{"compound": "InGaZnO₄ (amorphous, low density, 4.75 g/cm³)", "system": "O atom (neighbours Ga at 1.82 Å (which has 4 O), Zn at 1.94 Å (4 O), In at 2.04 Å (4 O)), undefected host, quenched structure no. 2, broadening width 1 eV, energies corrected to reproduce the experimental peak in ZnO", "method": "LAK with a full core hole on r²SCAN geometries", "remark": "such values missed their lab check; a learned potential made the glass", "oxygen K-edge photoabsorption onset (defined by σ reaching 0.25 Mb) [eV]": 531.58, "normalized first moment of the O K-edge XAS spectrum over 528–548 eV [eV]": 538.55, "oxygen K-edge absorption peak energy (1st of 2 peaks) [eV]": 537.2, "hν at the 2nd of 2 O K-edge absorption maxima [eV]": 542.2}